Simulation summary

* SiBrI₂_ads → SiBrI_ads + I_ads on silicon-terminated TiSi₂(111) with the C54 structure: rev-vdW-DF2 (remark: not checked against measurements) ΔE of reaction with adsorbates at infinite separation -0.19 eV
* gas-phase reaction HfCl(OH)3 → Hf(OH)3 + Cl: ωB97M-V//PBE0-D3(BJ) (remark: not checked against measurements) BDE at 298 K 519.0 kJ/mol, ΔG_rxn at 298 K and 1 bar 481 kJ/mol, ΔG_rxn at 500 K and 1 bar 456 kJ/mol, ΔG_rxn at 700 K and 1 bar 432 kJ/mol
* pair of neutral Ga and Lu atoms in vacuum, lowest electronic state found, relative to the separated-atom limit: scalar-relativistic ωB97M-V (remark: not checked against measurements) two-body interaction energy at 2.4 Å separation -0.956 eV
* Pca2₁ ZrO₂ with 9.38% Ge on the cation sites, no applied stress, one SQS realization with cell contents Zr₂₉Ge₃O₆₄: HSE (remark: not checked against measurements; the polar phase is strongly distorted) average high-frequency dielectric constant ε_∞ 4.60
* metal–ferroelectric–metal stack (P4mm BaTiO₃ (001) film, TiN (001) electrodes, short-circuited), 16 cation planes thick, ending in TiO2 below and BaO above, rock-salt TiN strained to fit the film, abrupt single-domain model, at the bottom electrode: r2SCAN+rVV10 (remark: this method missed its lab check; the electrode is strained by up to 6.1%; carriers spilled into the film in r2SCAN+rVV10, so barriers and fields reflect a pinned band edge, not the interface; rough, as the potential in the film isn't linear; includes any change in the interface's bonding) n-type SBH difference between polarization states (away from minus toward the electrode) 0.05 eV, thick-film-scaled change in the interfacial barrier E_C − E_F on ferroelectric switching (P away from minus toward the electrode) 0.05 eV, effective electrode screening length (λ_eff) 0.007 Å
* NiSi (space group Pnma), free-standing 1.17 nm thick (010) film, 7 atomic layers, with 3.5 H atoms/nm² adsorbed in an ordered layer on the top face, 300 K, current along [100]: r²SCAN (remark: not checked against measurements) ballistic-limit G/W (chemical potential shift Δμ = -0.2 eV) 6.84 G₀/nm, ballistic-limit G/W (chemical potential shift Δμ = -0.1 eV) 7.45 G₀/nm, ballistic-limit G/W (chemical potential shift Δμ = +0.1 eV) 8.11 G₀/nm, ballistic-limit G/W (chemical potential shift Δμ = +0.2 eV) 8.02 G₀/nm
* the gas-phase ion-pair formation e⁻ + SiHMe3 → SiMe3⁺ + H⁻ + e⁻: r2SCAN-D4//ωB97X-D3(BJ) (remark: not checked against measurements) minimum energy thermochemically required for the reaction at 0 K 9.42 eV
* D022 Pd₃Ta (space group I4/mmm), r²SCAN geometry: r2SCAN + Boltzmann transport with a constant relaxation time (remark: this method missed its lab check on Hall coefficients for a constant mean free path) low-field Hall coefficient R_0 for H ∥ a at T = 295 K 2.67 ×10⁻¹⁰ m³/C, low-field ordinary Hall coeff. (295 K, B ∥ c, n-type negative) 4.06 ×10⁻¹⁰ m³/C, direction-averaged initial slope dρ_H/dB of the ordinary Hall resistivity at 295 K (negative if electron-like) 3.13 ×10⁻¹⁰ m³/C